Calculated properties

According to RPBE//r2SCAN+rVV10, the reaction Cl* + H* → HCl(g) (recombinative desorption) at two neighbouring rebonded atoms at a step's foot (Si-Cl and Si-H) on otherwise clean Si(001)-2×1 with rebonded SB steps (4.73 nm² cell) (remark: not checked against measurements; a structure isn't fully relaxed; other bonds change too; the steps were kept buckled, though a level form with spins is lower in some methods) has a ΔE$_{rxn}$ (separated products) of 2.52 eV.

According to r2SCAN-D4//ωB97X-D3(BJ), the InH + Br⁻ channel of DEA to gaseous InHBr (remark: not checked against measurements) has a thermochemical threshold at 0 K of -0.86 eV.

According to r2SCAN+rVV10, the reaction Si-O + HF → Si-F + H-O of one molecule with one Si-O bond in normal-density SiO$_2$ continuous random network generated by bond switching (for cleavage of one 1.62 Å bond selected for a low transition-state energy, where the attacked Si has 4 O neighbors and the departing O has 2 Si neighbors, with an Si–O–Si angle of 122°) (remark: barely checked against measurements; the glass is a bond-switching model; probably about 0.2 eV too low, to judge by coupled cluster on molecules; the attacked bond doesn't fully break) has a transition state energy E$_{TS}$ (referenced to the free gas and pristine glass) of 0.11 eV and a barrier height from the molecule's lowest-energy configuration adjacent to the bond of 0.62 eV.

At the HSE06 ΔSCF on r2SCAN geometries level, an O atom (neighbours Ga at 1.85 Å (which has 4 O), Zn at 1.91 Å (4 O), In at 2.14 Å (5 O)) in amorphous In-Ga-Zn oxide (In:Ga:Zn = 4:2:3) (defect-free, quenched sample 3) (remark: not checked against measurements; a learned potential made the glass) shows an O 1s binding energy relative to the average for oxygen in the defect-free film of -0.30 eV.

At the ωB97M-V/SMD//B3LYP-D4 with no outer waters level, [B(C$_4$H$_4$O$_6$)(OH)] in water (trigonal planar, singlet, ligand bound by 2 alcohol O, protonated at carboxyl O ×2; ligand, in any protonation state: L-tartrate) shows a HOMO level of -10.617 eV, a LUMO energy (may be a diffuse state) of 0.651 eV, a continuum solvation energy of -95.3 kJ/mol and a dipole moment μ of 6.22 D.

According to DFT-r2SCAN, interstitial H atom in the vicinity of the a-Al$_2$O$_3$/a-InGa$_3$Zn$_2$O$_8$ interface (on the a-InGa$_3$Zn$_2$O$_8$ side, 0.6 Å from interface 1, bonds: 1 O at charge +1, 1 Ga and 1 Zn at charge -1, Fermi level at the valence band maximum of a-InGa$_3$Zn$_2$O$_8$, chemical potential from H$_2$ molecules) (remark: one site in one model; the H stays a proton, with its electrons on the stack's own atoms; not converged with the cell's size; not checked against measurements) has a formation energy of the 0 charge state of 1.59 eV.

At the r2SCAN+rVV10 level, bis(ethylcyclopentadienyl)ruthenium adsorbed on a full inhibitor layer of acetic acid (bound by AcOH → C2H3O* + O* + ½ H2; 3.9 per nm²), less one molecule per cell, on pristine Mo(110) (simulation cell cross-section 1.54 nm²) shows a minimum H(molecule)–Mo(surface) distance of 3.04 Å, a height of the precursor's Ru relative to the undisturbed layer's topmost non-H atom of 2.4 Å and a net molecular charge in the adsorbed state (Bader partitioning) of 0.00 e.

According to PBE0-D3(BJ), gaseous Ru(CO)4(NMe3) has a shortest Ru-C bond length (center to ligand) of 1.870 Å, a d$_{max}$(Ru-C), center to ligand of 1.933 Å, a coordination bond length Ru-N, central atom to ligand of 2.247 Å, an intrinsic atomic orbital (IAO) charge of the central Ru atom of 0.53 e and a central-atom Ru charge from Bader charge analysis of 0.75 e.

At the LC-ωPBE-D3(BJ)/SMD//B3LYP-D4 level, the cleavage of the Ge–Ge bond in the Ge cluster model Ge(GeH$_3$)$_2$F-GeH$_3$ by aqueous OH⁻ (3 further explicit waters, etchant at 1 mol/L) (remark: this method missed its lab check) shows a ΔG$_{RC}$ relative to isolated reactants (T = 25 °C) of 27.4 kJ/mol and a product-complex free energy at 25 °C, referenced to the free reactants of 15.6 kJ/mol.

At the PBEsol + Boltzmann transport with a constant relaxation time level, ZrCuGa (P63/mmc) (r2SCAN structure) (remark: the same calculation in r2SCAN missed its lab check on Hall coefficients for a constant mean free path; the lattice has imaginary phonons at 295 K in one or more functionals) shows a 295 K ordinary Hall coeff. (low field, B along a, − for electrons, + for holes) of 0.341 ×10⁻¹⁰ m³/C, an ordinary part of the weak-field Hall coefficient at 295 K for H//c (R$_H$ < 0 if electron-like) of 5.86 ×10⁻¹⁰ m³/C and an orientationally averaged weak-field ordinary Hall coefficient at 295 K of 2.18 ×10⁻¹⁰ m³/C.

At the rev-vdW-DF2 level, monoclinic VF$_4$ (P2$_1$/c) (remark: not checked against measurements; has imaginary modes; open d shells are described poorly without a U) shows a harmonic formation enthalpy at 298 K relative to solid V and gaseous F$_2$ at 1 bar of -2.867 eV atom⁻¹.

At the RPBE//rev-vdW-DF2 level, γ-Ni$_{31}$Si$_{12}$ shows a harmonic formation enthalpy at 298 K of -0.464 eV atom⁻¹.

At the HSE06 on r2SCAN+rVV10 geometries level, HfO$_2$ (polar orthorhombic Pca2₁) doped with Pb on 3.12% of the cation sublattice and charge-balanced by vacancies on 1.56% of O sites (zero stress, one Hf$_{31}$PbO$_{63}$ SQS supercell, coherent switching, oxygen moving across the cation planes, Pbcm pathway) shows a theoretical electronic band gap (at the transition state) of 4.30 eV.

According to rev-vdW-DF2, the reaction Hf(N(CH3)2)3(NH2)* → Hf(N(CH3)2)2(NH2)* + N(CH3)2* on Hf/N-terminated HfN(100) has a hafnium-nitrogen distance in the activated complex (bond being broken) of 3.39 Å, a TS imaginary mode frequency with a frozen slab (absolute value) of 152 cm⁻¹, a q$_{Bader}$(ads) at the TS of -0.84 e and a ZPVE correction to the forward barrier height of -0.05 eV.

At the ωB97M-V//ωB97X-D3(BJ) level, gaseous AlCl(NMe2)2 (name: chlorobis(dimethylamido)aluminium) (remark: not checked against measurements) shows an AIE of 7.93 eV, an EA_adiab of 0.11 eV and an anion vertical electron detachment energy (VEDE) of 1.34 eV.

According to B3LYP-D4/C-PCM, the aqueous cleavage of the Si-O bond of Si(OSiH3)2(OH)-OSiH3 (a cluster model of SiO2) by HF with acetic acid (3 further explicit waters, etchant at 1 mol/L, its parts already together, associative path) (remark: this method missed its lab check) has a Gibbs free energy rise ΔG (25 °C, between the two barrier-defining points of ωB97M-V) of 55.6 kJ/mol.

At the scalar-relativistic r2SCAN level, an isolated pair of neutral In and Hf atoms (lowest electronic state found, spin-unrestricted) shows a ⟨S²⟩ at 0.9 Å of 3.77, a ⟨S²⟩ at 1 Å of 8.76, a ⟨S²⟩ at 1.1 Å of 8.76, a ⟨S²⟩ at 1.2 Å of 8.76, a ⟨S²⟩ at 1.3 Å of 8.76 and a ⟨S²⟩ at 1.4 Å of 8.76.

At the optB88-vdW//rev-vdW-DF2 level, splitting of CCH$_2$CH$_2$CCCH$_2$CHC* into co-products CCH$_2$CH$_2$C* and CCH$_2$CHC* on the (211) face of iridium (remark: not checked against measurements) shows a reaction energy relative to isolated adsorbed species, without coadsorbate interactions of -0.28 eV.

At the r2SCAN+rVV10 level, layered hexagonal GaN doped with 33.3 cat% Sc, held flat (ε$_{xx}$ = ε$_{yy}$ = +1% referred to the wurtzite phase's (0001) plane, one SQS realization, Ga$_{32}$Sc$_{16}$N$_{48}$) shows a volume per cation site of 22.86 Å³, an axial ratio c/a of 1.427 and a σ$_{in}$-plane, mean (+ tensile, − compressive) of -15.0 GPa.

At the B2GP-PLYP-D3(BJ)//ωB97X-D3(BJ) level, the gas-phase dissociative ionization e⁻ + ZnMe2(NHMe2) → ZnMe(NHMe2) + CH3⁺ + 2 e⁻ (remark: not checked against measurements) shows a thermochemical threshold at 0 K of 12.88 eV.

According to r2SCAN+rVV10, wurtzite GaN with Dy on 8.33% of the cation sites (stress-free, one quasi-random Ga44Dy4N48 cell) has an effective coordination of Ga atoms of 4.0, a mean bond length at Ga sites of 1.952 Å, an effective coordination of Dy atoms of 4.0, a mean bond length at Dy sites of 2.204 Å, an effective coordination of N atoms of 3.9 and a mean bond length at N sites of 1.960 Å.

At the DFT-HSE06 level, the point defect Al$_{\mathrm{Si}}$ in 4H-SiC (4H polytype, charge 0, spin 1/2, on the hexagonal site of Si, about C1 symmetry, nucleus: Si with 4 C at 1.86 to 1.90 Å, 1.86 Å from the atom with the most spin) (remark: the cell is far too small for this state; sensitive to the k-mesh; rough, as it's sensitive to the k-mesh; the isotropic part lacks core polarization) shows an isotropic HFCC of ²⁹Si of 15.2 MHz and an A$_{dip}$(²⁹Si) (A∥ = A$_{iso}$ + 2A_dip) of -1.61 MHz.

At the PBE0-D3(BJ)//ωB97X-D3(BJ) level, the gas-phase dissociative ionization e⁻ + Si(NMe2)2(NEtMe) → Si(NMe2)(NEtMe) + NMe2⁺ + 2 e⁻ (remark: not checked against measurements; a ground state's spin is unsure; the ion is taken intact, though it has a lower isomer) shows a thermochemical threshold at 0 K of 10.71 eV.

At the transition-state theory on r2SCAN+rVV10 level, the etch step CCl4(g) → CCl3 (near the surface, with no covalent bond to it) + Cl (on 1 Al) (CCl4 breaking its C-Cl bond) on pristine Al(111) surface (1.10 nm^2 surface supercell) (remark: not checked against measurements; the path was followed in a higher electronic state) shows a log10 r (r in s⁻¹ per free site) from the gas phase at 1 Torr, 600 °C of 4.0 and a log10(k/s⁻¹) from the adsorbed state at 25 °C of 11.8.